DFT results

1. first transition state in the aqueous cleavage of the Si-Si bond of Si(OH)3-SiH3 (a cluster model of silicon) by F⁻, 2 further explicit waters, etchant at 1 mol/L, associative path; at this point: Si-F forms: B3LYP-D4/C-PCM r(Si–Si_leaving) 2.328 angstrom, imaginary-mode frequency νi (magnitude) 120 cm⁻¹, bond-forming Si–F distance 2.290 angstrom, angle θ between the incipient bond and the bond to the leaving group (LG) 74 degrees
2. amorphous Ga-Zn oxide (Ga:Zn = 1:2), Zn atom (bonded to 4 O; 3.14 Å from the defect) at an O vacancy (charge 0; the missing O was bonded to 1 Ga and 3 Zn; nearest metals Zn at 1.5 Å, Ga at 1.7 Å, Zn at 2.0 Å, Zn at 3.1 Å and Zn at 3.2 Å): DFT-r2SCAN (remark: not checked against measurements; a learned potential made the glass; with the core hole its sign may differ) initial-state Zn 1s core-level binding energy shift relative to the Zn average in the defect-free film 0.23 eV, initial-state Zn 1s core-level binding energy shift relative to the same atom in the defect-free structure -0.03 eV